Simulation summary

Task: estimate the HSE06 result for N on O's site next to W on In's site in InGaZnO4 (P2/m) (Ga and Zn ordered in rows, charge +1, spin 1/2, on the In site with 6 O at a mean 2.19 Å and the O site with 1 Ga and 3 In at a mean 2.15 Å, about Cs symmetry, nucleus: W with 1 N at 1.80 Å and 5 O at 2.02 to 2.33 Å, part of the defect and with the most spin) (remark: transition-metal guests' couplings missed their lab check; sensitive to the k-mesh; much of the isotropic part may be the PAW potential's error; the PAW potential made test molecules' isotropic parts too large; rough, as it's sensitive to the k-mesh; the orbital term is left out, and may be large; the isotropic part lacks core polarization; in a test radical the isotropic part was over 25% off the all-electron value).
Answer: principal ¹⁸³W hyperfine value (smallest in size) -53.9 MHz, principal ¹⁸³W hyperfine value (middle in size) -61.1 MHz and principal ¹⁸³W hyperfine value (largest in size) -156 MHz

Q: What does HSE06 give for Sn on Hf's site next to W on Hf's site in monoclinic HfO2 (P21/c) (charge 0, spin 1, about C1 symmetry, nucleus: W with 7 O at 2.02 to 2.19 Å, part of the defect and with the most spin) (remark: transition-metal guests' couplings missed their lab check; much of the isotropic part may be the PAW potential's error; the PAW potential made test molecules' isotropic parts too large; the orbital term is left out, and may be large; the isotropic part lacks core polarization; in a test radical the isotropic part was over 25% off the all-electron value)?
A: The principal ¹⁸³W hyperfine value (smallest in size) is -159 MHz, the principal ¹⁸³W hyperfine value (middle in size) is -177 MHz and the principal ¹⁸³W hyperfine value (largest in size) is -197 MHz.

Task: estimate the HSE06 result for a defect pair of a substitutional W impurity at the Hf site and a substitutional Sr impurity at the Hf site (W_Hf–Sr_Hf) in ordered Hf0.5Zr0.5O2 (Pc, #7) (polar orthorhombic phase, Hf and Zr in alternate (001) planes, charge -2, spin 1, about C1 symmetry, nucleus: W with 7 O at 2.00 to 2.20 Å, part of the defect and with the most spin) (remark: transition-metal guests' couplings missed their lab check; much of the isotropic part may be the PAW potential's error; the PAW potential made test molecules' isotropic parts too large; the orbital term is left out, and may be large; the isotropic part lacks core polarization; in a test radical the isotropic part was over 25% off the all-electron value).
Answer: principal ¹⁸³W hyperfine value (smallest in size) -166 MHz, principal ¹⁸³W hyperfine value (middle in size) -188 MHz and principal ¹⁸³W hyperfine value (largest in size) -192 MHz